Q: What does optB88-vdW//r2SCAN+rVV10 give for the reaction [C6H5N]H* + Ru(EtCp)(dmpd) → [C6H5N]Ru(EtCp)* + Hdmpd (Ru(EtCp)(dmpd) = (2,4-dimethylpentadienyl)(ethylcyclopentadienyl)ruthenium) at a full inhibitor layer of aniline (bound by aniline → C6H6N* + ½ H2; 1.9 per nm²) on Ru(0001) (clean surface) (1.57 nm² surface unit cell) (remark: not checked against measurements)?
A: The transition-state energy (relative to the separated reactants) is 0.93 eV, the activation barrier (from the adsorbed state) is 2.07 eV, the reaction energy (from the separated reactants to the adsorbed products) is 0.34 eV and the reaction energy (from the separated reactants to the separated products) is -1.02 eV.

Q: What does PBE0-D3(BJ) on r2SCAN+rVV10 geometries give for the reaction Si-O + HF → Si-F + H-O of one molecule with one Si-O bond in low-density amorphous SiO2 network (lowest-lying among such bonds considered) (remark: barely checked against measurements; the glass is a bond-switching model; probably about 0.2 eV too low, to judge by coupled cluster on molecules; the attacked bond doesn't fully break)?
A: The transition-state energy (relative to the free gas and the empty glass) is 0.49 eV.

Q: What does r2SCAN+rVV10 give for the reaction [C5H7O2]* + Mo(PhEt)2 → [C5H7O2]Mo(PhEt)* + PhEt (Mo(PhEt)2 = bis(ethylbenzene)molybdenum) at a full inhibitor layer of acetylacetone (enol) (bound by Hacac + NH2* → C5H7O2* + NH3; 3.4 per nm²), less one molecule per cell, on a-Si3N4 with 4.3 NH2/nm² and 4.3 NH/nm² (1.16 nm² surface unit cell) (remark: not checked against measurements; from a constrained structure, not a true saddle; its edge-sharing tetrahedra may be unusually reactive; one patch of a glass that a learned potential made; the slab has a lower form; the top may be a constrained point on the way into the layer)?
A: The transition-state energy (relative to the separated reactants) is 0.41 eV.

Q: What does HSE06-D3(BJ)//r2SCAN+rVV10 give for the reaction O-H* + MoCl5 → O-MoCl4* + HCl at a full inhibitor layer of acetylacetone (enol) (bound by Hacac + OH* → C5H7O2* + H2O; 3.1 per nm²) on amorphous Ta2O5 surface bearing 4.7 OH groups per nm² (1.27 nm² surface unit cell) (remark: not checked against measurements; one patch of a glass that a learned potential made; the slab has a lower form)?
A: The transition-state energy (relative to the separated reactants) is 0.04 eV, the activation barrier (from the adsorbed state) is 1.15 eV, the shift of the transition-state energy by the inhibitor (inhibited less uninhibited surface, each at its best site) is 2.49 eV, the reaction energy (from the separated reactants to the adsorbed products) is -1.52 eV and the reaction energy (from the separated reactants to the separated products) is -1.05 eV.

Task: estimate the rev-vdW-DF2//r2SCAN+rVV10 result for the reaction O-H* + MoCl5 → O-MoCl4* + HCl at a full inhibitor layer of iodoethane (bound by EtI + H* → C2H5* + HI; 4.5 per nm²) on amorphous Al2O3 surface bearing 7.2 OH groups per nm² (1.11 nm² surface unit cell) (remark: not checked against measurements; from a constrained structure, not a true saddle; one patch of a glass that a learned potential made; the slab has a lower form).
Answer: transition-state energy (relative to the separated reactants) 0.48 eV, activation barrier (from the adsorbed state) 1.58 eV and shift of the transition-state energy by the inhibitor (inhibited less uninhibited surface, each at its best site) 1.50 eV

Q: What does r2SCAN+rVV10 give for the reaction [C5H4N]* + Hf(MeCp)2Me(OMe) → Me* + [C5H4N]Hf(MeCp)2(OMe)* (Hf(MeCp)2Me(OMe) = methoxo(methyl)bis(methylcyclopentadienyl)hafnium) at a full inhibitor layer of pyridine (bound by pyridine → C5H4N* + ½ H2; 4.7 per nm²) on Cu(111) (clean surface) (1.48 nm² surface unit cell) (remark: not checked against measurements; from a constrained structure, not a true saddle)?
A: The transition-state energy (relative to the separated reactants) is 5.23 eV and the activation barrier (from the adsorbed state) is 5.95 eV.

Q: What does optB88-vdW//r2SCAN+rVV10 give for the reaction O-H* + HfCp(NMe2)3 → O-Hf(C5H5)(NMe2)2* + HNMe2 (HfCp(NMe2)3 = (cyclopentadienyl)tris(dimethylamido)hafnium) at a full inhibitor layer of bis(dimethylamino)dimethylsilane (bound by SiMe2(NMe2)2 + H* → SiC4H12N* + C2H7N; 1.7 per nm²), less one molecule per cell, on amorphous HfO2 surface bearing 6.7 OH groups per nm² (1.19 nm² surface unit cell) (remark: not checked against measurements; from a constrained structure, not a true saddle; one patch of a glass that a learned potential made)?
A: The transition-state energy (relative to the separated reactants) is -1.14 eV, the activation barrier (from the adsorbed state) is 0.58 eV and the shift of the transition-state energy by the inhibitor (inhibited less uninhibited surface, each at its best site) is 0.59 eV.

Task: estimate the optB88-vdW//r2SCAN+rVV10 result for the reaction [C6H13S]* + MoCl5 → Cl* + [C6H13S]MoCl4 at a full inhibitor layer of hexanethiol (bound by HexSH → C6H13S* + ½ H2; 6.1 per nm²) on bare W(110) (1.48 nm² cell) (remark: not checked against measurements; the top may be a constrained point on the way into the layer).
Answer: transition-state energy (relative to the separated reactants) 2.82 eV

Q: What does rev-vdW-DF2//r2SCAN+rVV10 give for the reaction [C5H7O2]* + MoCp2H2 → H* + [C5H7O2]MoH(C5H5)2* (MoCp2H2 = bis(cyclopentadienyl)dihydridomolybdenum) at a full inhibitor layer of acetylacetone (enol) (bound by Hacac → C5H7O2* + ½ H2; 3.4 per nm²), less one molecule per cell, on clean (100) surface of TiN (1.78 nm² surface unit cell) (remark: not checked against measurements; from a constrained structure, not a true saddle; the constraint may raise the top)?
A: The transition-state energy (relative to the separated reactants) is 2.82 eV and the activation barrier (from the adsorbed state) is 3.26 eV.

Task: estimate the PBE0-D3(BJ) on r2SCAN+rVV10 geometries result for the reaction Si-Si + HCl → Si-Cl + H-Si of one molecule with one Si-Si bond in hydrogenated amorphous silicon carbide (SiC:H) with 42% H (modelled as Si40C44H60) (at one 2.28 Å bond picked for a low transition state, with the attacked Si bonded to 2 C and 2 Si, and the leaving Si to 3 C and 1 Si at angles of 103°, 112° and 117° to the bond) (remark: barely checked against measurements; the glass is a bond-switching model; other bonds change too; probably about 0.2 eV too low, to judge by coupled cluster on molecules).
Answer: transition-state energy (relative to the free gas and the empty glass) 1.18 eV and activation barrier (from the molecule's lowest state beside the bond) 1.12 eV

Task: estimate the HSE06-D3(BJ)//r2SCAN+rVV10 result for the reaction C2H3O2* + H2O → AcOH + OH* at a full inhibitor layer of acetic acid (bound by AcOH + OH* → C2H3O2* + H2O; 3.4 per nm²) on amorphous WO3 surface bearing 4.1 OH groups per square nanometer, a model of the native oxide on W metal (1.46 nm² surface unit cell) (remark: r2SCAN+rVV10 missed its lab check on layers' densities and losses; a higher saddle may lie on the way; one patch of a glass that a learned potential made).
Answer: transition-state energy (relative to the separated reactants) 0.95 eV